Relaxed structures from a DFT study of interstitial O near the interface of orthorhombic Hf0.5Zr0.5O2(100) on amorphous SiO2

They can include metastable forms and reference structures, such as a clean host or a free molecule. Learned potentials proposed many of the starting structures, and made any amorphous part.

A periodic cell (Hf25O175Si37Zr25, charge -2), relaxed in HSE06:
262
Lattice="11.3069 0 0 0.0483 11.343 0 0 0 25.8547" pbc="T T T"
O 7.242 9.087 0.017
O 10.813 10.486 0.049
O 5.061 9.959 0.147
O 6.7 1.013 0.241
O 2.997 6.03 0.18
O 5.843 7.193 0.23
O 9.257 1.922 0.315
O 0.287 6.753 0.355
O 2.503 11.197 0.411
O 4.795 4.045 0.499
Zr 2.39 1.894 0.884
Zr 9.064 4.113 1.009
Hf 1.039 4.969 1.007
Zr 11.202 8.685 1.017
Hf 3.176 9.414 1.025
Hf 7.886 7.435 1.075
Zr 6.799 10.606 1.342
Hf 10.463 0.674 1.432
Zr 4.742 5.757 1.382
Hf 5.876 2.721 1.451
O 4.177 1.58 1.842
O 10.914 3.625 1.826
O 6.706 5.91 1.946
O 8.742 10.814 1.859
O 1.714 8.341 1.996
O 0.933 1.109 2.514
O 7.679 3.262 2.496
O 2.011 3.44 2.459
O 9.849 7.91 2.499
O 4.171 7.954 2.51
O 8.969 5.467 2.626
O 11.037 10.223 2.643
O 3.24 5.606 2.707
O 5.407 10.18 2.656
O 6.404 1.094 2.828
O 7.393 8.634 2.779
O 0.709 6.024 2.973
O 2.967 10.646 3.017
O 5.268 4.005 3.066
O 9.79 1.636 3.189
Zr 4.559 0.495 3.641
Zr 0.245 2.849 3.636
Zr 2.44 7.325 3.576
Zr 9.26 9.644 3.606
Zr 7.112 5.056 3.708
Hf 10.275 6.327 3.934
Hf 5.603 8.594 3.946
Hf 7.946 1.757 4.044
Hf 3.404 4.068 4.031
Hf 1.213 10.876 3.978
O 3.465 1.983 4.516
O 5.806 6.505 4.455
O 1.244 8.78 4.538
O 8.063 11.032 4.539
O 10.333 4.215 4.573
O 9.544 8.089 5.042
O 0.498 1.282 5.072
O 7.3 3.505 5.12
O 2.741 5.801 5.146
O 5.01 10.331 5.12
O 8.469 5.812 5.231
O 3.921 8.064 5.218
O 10.694 10.37 5.24
O 1.664 3.545 5.266
O 6.176 1.255 5.4
O 6.943 8.785 5.636
O 4.681 4.248 5.747
O 0.151 6.522 5.723
O 2.449 11.082 5.724
O 9.156 1.997 5.812
Zr 4.57 6.325 6.243
Zr 0.064 8.609 6.223
Zr 2.295 1.792 6.29
Zr 9.125 4.063 6.29
Zr 6.845 10.843 6.271
Hf 10.368 0.606 6.597
Hf 1.343 5.144 6.641
Hf 8.122 7.416 6.566
Hf 3.633 9.672 6.61
Hf 5.859 2.86 6.68
O 6.418 6.232 7.112
O 1.907 8.546 7.142
O 4.118 1.749 7.228
O 10.94 3.979 7.207
O 8.664 10.836 7.196
O 0.811 1.126 7.624
O 9.873 7.96 7.644
O 3.136 5.658 7.7
O 5.395 10.23 7.691
O 7.621 3.436 7.756
O 8.77 5.691 7.84
O 11.03 10.206 7.816
O 4.267 7.978 7.854
O 6.506 1.165 8.025
O 1.978 3.391 7.958
O 7.506 8.579 8.314
O 5.242 3.971 8.441
O 0.75 6.277 8.351
O 3.057 10.821 8.377
O 9.769 1.756 8.456
Zr 0.167 2.883 8.95
Zr 6.934 5.228 8.893
Zr 2.492 7.432 8.853
Zr 9.215 9.74 8.864
Zr 4.728 0.637 8.963
Hf 1.203 10.834 9.133
Hf 10.201 6.432 9.163
Hf 7.925 1.94 9.35
Hf 3.414 4.052 9.331
Hf 5.692 8.721 9.277
O 5.698 6.625 9.689
O 1.221 8.781 9.662
O 10.315 4.372 9.839
O 3.534 1.978 10.011
O 8.305 11.29 9.996
O 0.63 1.218 10.127
O 9.603 8.167 10.231
O 2.728 5.836 10.259
O 5.153 10.475 10.275
O 7.295 3.725 10.43
O 8.408 5.991 10.391
O 10.712 10.386 10.351
O 3.888 8.211 10.549
O 1.598 3.554 10.64
O 6.198 1.468 10.658
O 7.025 8.979 10.937
O 11.315 6.575 11.011
O 4.655 4.322 11.058
O 2.276 10.865 11.123
O 9.157 2.237 11.157
Zr 4.461 6.415 11.433
Zr 0.132 8.682 11.428
Zr 2.17 1.569 11.509
Zr 9.043 4.299 11.479
Hf 9.976 0.433 11.643
Zr 6.745 10.985 11.682
Hf 1.228 5.283 11.839
Hf 8.237 7.582 11.812
Hf 5.909 3.069 12.1
O 6.391 6.398 12.152
O 1.815 8.277 12.302
Hf 3.359 9.523 12.281
O 10.857 4.02 12.525
O 0.257 1.509 12.617
O 8.458 11.152 12.604
O 2.995 5.849 12.825
O 9.887 8.218 12.877
O 10.967 10.363 12.924
O 3.458 1.037 12.979
O 8.786 5.837 12.973
O 5.155 10.425 13.086
O 6.076 1.299 13.154
O 7.454 3.84 13.237
O 4.625 7.758 13.178
O 1.883 3.308 13.281
Si 0.271 2.897 13.413
O 7.294 8.318 13.518
O 4.533 3.461 13.579
Si 6.117 7.267 13.557
Si 4.777 0.536 13.778
O 0.791 5.885 13.768
Si 10.331 9.322 13.998
Si 7.826 5.19 14.125
O 2.72 9.894 14.166
Si 2.266 6.165 14.308
Si 3.162 3.554 14.374
O 6.511 6.061 14.614
O 0.299 8.784 14.817
O 11.031 2.717 14.878
O 9.205 9.645 15.119
O 2.888 4.934 15.165
O 2.512 7.48 15.192
Si 1.874 8.976 15.163
O 4.742 0.69 15.411
O 2.867 2.407 15.485
O 8.731 5.023 15.455
O 0.372 0.344 15.979
Si 11.076 1.815 16.212
Si 4.105 1.863 16.358
O 9.56 7.396 16.419
O 5.093 3.156 16.522
Si 9.234 8.979 16.607
O 9.535 1.607 16.651
Si 9.44 5.811 16.685
O 1.788 9.598 16.685
O 10.829 5.065 17.059
Si 0.556 10.541 17.142
O 0.559 2.692 17.317
O 7.521 3.095 17.349
O 7.81 9.147 17.419
O 10.459 9.729 17.377
Si 6.05 3.594 17.743
O 3.667 1.451 17.868
Si 8.728 2.209 17.907
O 8.629 5.623 18.047
Si 11.112 3.871 18.132
O 6.092 5.177 18.11
O 0.797 0.056 18.489
O 9.764 3.16 18.722
O 8.114 0.999 18.764
Si 7.099 8.92 18.889
O 5.565 2.768 19.041
Si 7.344 5.819 18.957
O 5.49 9.078 19.178
Si 4.244 1.888 19.338
O 7.317 7.381 19.295
O 0.688 4.386 19.354
O 1.28 6.943 19.677
O 7.828 9.961 19.885
Si 8.472 0.065 20.03
O 0.614 9.421 19.988
Si 0.345 10.994 19.977
O 4.646 0.555 20.123
O 10.093 11.248 20.126
O 7.517 4.99 20.319
O 3.328 2.725 20.386
Si 1.266 5.48 20.366
O 3.111 8.729 20.413
Si 1.562 8.279 20.551
Si 4.717 8.812 20.611
O 2.793 5.186 20.759
O 1.016 0.459 21.146
O 7.995 0.813 21.349
O 5.168 4.361 21.298
O 5.225 7.459 21.333
Si 3.624 3.978 21.411
Si 4.649 0.199 21.711
Si 6.704 4.619 21.664
O 0.42 5.525 21.744
O 5.076 9.983 21.669
O 1.017 8.03 22.053
O 7.329 3.252 22.227
O 3.237 0.41 22.401
O 5.711 1.134 22.492
Si 7.236 1.663 22.462
Si 1.658 0.669 22.616
O 6.774 5.87 22.689
Si 0.579 6.695 22.874
Si 5.615 7.003 22.85
O 3.264 3.776 22.967
O 1.375 2.171 23.133
O 4.358 6.293 23.582
O 10.52 6.69 23.709
O 6.051 8.303 23.701
O 1.15 10.976 23.701
O 8.002 1.401 23.851
O 1.829 6.492 23.853
Si 2.467 2.924 24.104
Si 3.204 6.783 24.623
O 3.35 1.878 24.919
O 3.796 8.246 25.086
Si 10.177 6.392 25.297
Si 5.635 8.598 25.263
Si 1.067 10.906 25.335
Si 7.858 1.885 25.364
O 1.814 3.665 25.437
O 10.65 4.76 25.579
O 1.48 9.254 25.593
O 7.349 3.377 25.726
O 0.606 1.186 25.818
O 8.612 5.835 25.781
O 9.599 7.94 25.768

A periodic cell (Hf25O174Si37Zr25), relaxed in r2SCAN:
261
Lattice="11.3069 0 0 0.0483 11.343 0 0 0 25.8547" pbc="T T T"
O 10.993 10.397 0.015
O 6.742 1.087 0.175
O 4.577 7.79 0.155
O 9.329 1.921 0.282
O 0.388 6.744 0.273
O 7.103 8.757 0.276
O 4.982 4.237 0.368
O 2.612 11.171 0.52
Zr 9.103 4.133 0.928
Zr 2.375 1.837 1.011
Zr 0.098 8.661 0.996
Hf 1.09 5.002 1.086
Zr 4.586 5.964 1.233
Hf 3.42 9.444 1.238
Hf 5.878 2.817 1.335
Zr 6.81 10.691 1.277
Hf 10.509 0.611 1.362
Hf 8.248 7.414 1.376
O 8.771 10.746 1.725
O 4.245 1.672 1.846
O 10.911 3.705 1.836
O 6.529 6.28 1.827
O 1.874 8.338 1.99
O 7.636 3.331 2.404
O 3.04 5.577 2.447
O 5.29 10.091 2.424
O 0.917 1.1 2.5
O 1.982 3.386 2.522
O 9.945 7.923 2.515
O 8.842 5.625 2.566
O 11.079 10.223 2.629
O 6.477 1.006 2.747
O 4.184 7.857 2.717
O 5.234 4.096 2.985
O 0.651 6.054 2.963
O 7.49 8.693 2.962
O 9.765 1.624 3.107
O 2.995 10.673 3.054
Zr 4.619 0.531 3.648
Zr 7.022 5.128 3.625
Zr 9.297 9.704 3.647
Zr 0.2 2.853 3.654
Zr 2.41 7.326 3.678
Hf 7.95 1.805 4.003
Hf 3.397 4.069 3.964
Hf 10.257 6.34 3.993
Hf 5.659 8.586 3.968
Hf 1.217 10.896 4.003
O 3.486 2.001 4.471
O 10.279 4.253 4.516
O 5.82 6.531 4.484
O 1.246 8.808 4.521
O 8.092 11.088 4.524
O 7.277 3.563 5.04
O 9.556 8.115 5.048
O 5.051 10.331 5.039
O 0.483 1.289 5.061
O 2.776 5.768 5.061
O 8.444 5.849 5.213
O 10.712 10.396 5.25
O 6.15 1.291 5.327
O 1.652 3.553 5.251
O 3.924 8.07 5.287
O 4.67 4.24 5.707
O 0.195 6.538 5.69
O 6.937 8.807 5.693
O 2.471 11.097 5.722
O 9.143 2.019 5.764
Zr 2.298 1.813 6.301
Zr 9.08 4.096 6.29
Zr 4.576 6.326 6.284
Zr 0.06 8.642 6.268
Zr 6.852 10.886 6.28
Hf 10.35 0.64 6.615
Hf 1.337 5.133 6.645
Hf 8.116 7.434 6.588
Hf 3.643 9.682 6.618
Hf 5.842 2.884 6.657
O 6.423 6.236 7.113
O 1.914 8.569 7.136
O 4.128 1.748 7.202
O 10.931 3.982 7.164
O 8.671 10.835 7.176
O 0.811 1.136 7.614
O 9.881 7.96 7.644
O 7.604 3.442 7.723
O 3.115 5.668 7.669
O 5.398 10.241 7.672
O 8.771 5.697 7.844
O 11.027 10.225 7.824
O 4.27 7.986 7.88
O 6.52 1.164 7.99
O 1.977 3.4 7.955
O 0.734 6.271 8.339
O 7.505 8.568 8.34
O 9.75 1.76 8.431
O 5.219 3.975 8.421
O 3.056 10.826 8.383
Zr 6.932 5.232 8.918
Zr 2.492 7.439 8.876
Zr 9.205 9.75 8.893
Zr 4.739 0.644 8.974
Zr 0.161 2.897 8.962
Hf 1.206 10.842 9.143
Hf 10.198 6.438 9.181
Hf 5.69 8.719 9.297
Hf 7.917 1.942 9.357
Hf 3.411 4.045 9.356
O 5.685 6.622 9.692
O 1.202 8.783 9.652
O 10.294 4.374 9.826
O 3.522 1.981 10.001
O 8.278 11.292 9.983
O 0.618 1.225 10.123
O 9.598 8.171 10.242
O 2.72 5.833 10.259
O 5.138 10.473 10.284
O 7.285 3.717 10.423
O 8.398 5.998 10.41
O 10.705 10.397 10.363
O 1.588 3.558 10.65
O 3.88 8.217 10.557
O 6.179 1.467 10.661
O 11.309 6.568 11.019
O 7.015 8.971 10.957
O 4.647 4.307 11.067
O 2.256 10.853 11.131
O 9.158 2.229 11.151
Zr 0.139 8.688 11.447
Zr 2.171 1.565 11.53
Zr 9.03 4.301 11.502
Zr 4.45 6.418 11.458
Hf 9.989 0.435 11.665
Zr 6.735 10.977 11.713
Hf 8.237 7.585 11.844
Hf 1.223 5.286 11.861
Hf 5.889 3.057 12.129
O 6.385 6.408 12.166
O 1.829 8.252 12.306
Hf 3.361 9.526 12.306
O 10.855 4.019 12.526
O 0.26 1.503 12.619
O 8.469 11.137 12.611
O 2.997 5.829 12.849
O 9.891 8.216 12.894
O 10.991 10.362 12.943
O 3.46 1.016 12.999
O 8.775 5.836 13.01
O 5.16 10.41 13.127
O 6.072 1.29 13.186
O 7.436 3.834 13.241
O 4.612 7.774 13.193
O 1.879 3.296 13.3
Si 0.265 2.893 13.418
O 7.291 8.324 13.545
O 4.523 3.446 13.607
Si 6.105 7.277 13.579
Si 4.776 0.523 13.824
O 0.784 5.882 13.789
Si 10.347 9.319 14.015
Si 7.797 5.18 14.15
O 2.707 9.894 14.178
Si 2.264 6.15 14.335
Si 3.149 3.534 14.407
O 6.481 6.058 14.629
O 0.306 8.754 14.833
O 10.998 2.69 14.867
O 9.221 9.657 15.128
O 2.874 4.915 15.197
O 2.533 7.469 15.205
Si 1.881 8.958 15.181
O 4.722 0.679 15.461
O 2.848 2.386 15.52
O 8.671 4.977 15.495
O 0.329 0.292 15.99
Si 11.045 1.773 16.192
Si 4.08 1.854 16.413
O 9.509 7.371 16.411
O 9.499 1.622 16.636
O 5.081 3.142 16.56
Si 9.23 8.965 16.604
Si 9.41 5.785 16.698
O 1.799 9.572 16.704
O 10.817 5.038 17.008
Si 0.551 10.496 17.158
O 0.565 2.637 17.282
O 7.802 9.179 17.389
O 10.462 9.673 17.412
O 7.492 3.094 17.455
Si 6.018 3.629 17.779
Si 8.736 2.211 17.927
O 3.638 1.489 17.951
Si 11.137 3.843 18.067
O 6.084 5.227 18.076
O 8.652 5.592 18.101
O 0.867 11.322 18.52
O 9.805 3.152 18.726
O 8.163 0.966 18.763
Si 7.13 8.946 18.864
Si 7.329 5.842 18.951
O 5.465 2.913 19.127
O 0.814 4.391 19.206
O 5.521 9.139 19.152
O 7.328 7.405 19.268
Si 4.225 1.923 19.421
O 1.478 6.968 19.651
O 7.898 9.933 19.887
Si 8.521 0.045 20.033
Si 0.385 10.958 20.02
O 4.729 0.601 20.165
O 0.633 9.383 20.153
O 10.142 11.259 20.206
O 7.39 5.039 20.347
Si 1.179 5.508 20.277
O 3.186 8.822 20.502
O 3.3 2.678 20.582
Si 1.668 8.266 20.619
Si 4.803 8.874 20.601
O 2.566 5.11 21.029
O 1.117 0.462 21.134
O 7.975 0.809 21.32
O 5.323 7.496 21.286
O 0.024 5.649 21.407
Si 3.539 3.97 21.542
O 5.068 4.361 21.463
Si 4.769 0.199 21.743
Si 6.649 4.619 21.706
O 5.263 10 21.677
O 1.184 7.865 22.125
O 7.335 3.269 22.224
O 3.348 0.323 22.428
Si 7.289 1.675 22.456
Si 1.781 0.619 22.591
O 5.757 1.174 22.569
Si 0.38 6.569 22.71
O 6.667 5.834 22.785
Si 5.554 7.014 22.811
O 1.585 2.175 23.065
O 3.257 4.03 23.318
O 4.123 6.476 23.359
O 1.487 5.798 23.583
O 10.407 6.747 23.649
O 1.273 10.963 23.701
O 8.123 1.398 23.806
O 6.017 8.205 23.792
Si 2.977 5.648 24.085
Si 2.459 2.813 24.27
O 3.46 1.854 25.008
Si 7.943 1.913 25.305
Si 10.208 6.424 25.261
Si 5.699 8.716 25.287
Si 1.264 10.827 25.337
O 10.663 4.788 25.528
O 7.449 3.421 25.602
O 1.734 3.508 25.56
O 1.764 9.202 25.57
O 5.151 10.185 25.648
O 2.934 5.743 25.667
O 0.698 1.112 25.783
O 8.631 5.912 25.8
O 9.705 7.981 25.812
